Computed values

## TmCrO₃ [Pnma]
r2SCAN+U results
n(Tm 5d) per atom summed over filled states: 1.2
occupied Tm 5d band center relative to the valence band maximum: -3.90 eV
n(Cr 3d) per atom summed over filled states: 4.1
occupied Cr 3d band center relative to the valence band maximum: -2.29 eV
n(O 2p) per atom summed over filled states: 5.0
occupied O 2p band center relative to the valence band maximum: -3.34 eV

## Rb₃Ag₂FeF₉ [P3̄m1]
r2SCAN+U results
n(Rb 4p) per atom summed over filled states: 6.0
centroid of the occupied Rb 4p PDOS (EF = 0): -9.79 eV
n(Ag 4d) per atom summed over filled states: 9.6
centroid of the occupied Ag 4d PDOS (EF = 0): -2.36 eV
n(Fe 3d) per atom summed over filled states: 5.5
centroid of the occupied Fe 3d PDOS (EF = 0): -7.22 eV

## Hf₂(AsO₄)₂(SO₄) [Cc]
DFT (r2SCAN) results
n(S 3p) per atom summed over filled states: 1.2
occupied S 3p band center relative to the valence band maximum: -6.56 eV
n(O 2p) per atom summed over filled states: 4.9
occupied O 2p band center relative to the valence band maximum: -2.38 eV

## Sr₂Ca₂P₂O [I4/mmm]
DFT (r2SCAN) results
n(P 3p) per atom summed over filled states: 5.0
occupied P 3p band center relative to the valence band maximum: -1.05 eV
n(O 2p) per atom summed over filled states: 5.4
occupied O 2p band center relative to the valence band maximum: -3.40 eV